Simulation summary

The etch step (*NH)Si(CH3)3 + HF(g) → *NH2 + SiF(CH3)3(g) (HF breaking the last Si-N back bond) on α-cristobalite SiO2(101) with 4.9 single silanols per nm² (1.63 nm² cell) was studied in rev-vdW-DF2//r²SCAN+rVV10 (remark: r2SCAN+rVV10 missed its lab check on barriers; a higher saddle may lie on the way; the saddle covers only a later part of the step; the saddle covers only part of the step), where its activation energy of the reverse reaction starting from the adsorbed products equals 0.92 eV.

a Ge DB (Ge_2Si back-bonded) near SiO2/relaxed Si0.25Ge0.75(001) (0.5 Å into the Si0.25Ge0.75 from interface 2, total charge -1, reaction: Ge-H + H in a bond of the channel → bare Ge + H2) was studied in r2SCAN (remark: one path at one site in one model; the bonds that change differ from those named; the products have a lower arrangement; the same calculation in HSE06 missed its lab check), where its reverse activation energy equals 0.28 eV and its energy of the final state relative to the initial state equals 0.74 eV.

The ligand transfer O* + NbF5 → O-NbF4* + F*, which hands F to a top In atom (originally bonded to 5 O) on pristine bixbyite In2O3(111) surface (1.78 nm² cell) was studied in RPBE//r²SCAN+rVV10 (remark: not checked against measurements; a higher saddle may lie on the way; includes a rearrangement of the surface), where its reverse activation energy equals 0.79 eV.

Within ωB97M-V//r²SCAN+rVV10, the etch step *GaBr + HBr(g) → *GaBr-Br + H (on 1 P), where Br is shared with Ga (HBr splitting its H-Br bond; once the site has reacted with 1 HBr) on bare (110) facet of GaP (1.25 nm² cell) (remark: not checked against measurements; a barrierless path may exist; a higher saddle may lie on the way; the product is barely a minimum; the saddle covers only a later part of the step; the saddle covers only part of the step) is found to have a reverse activation energy of 0.01 eV.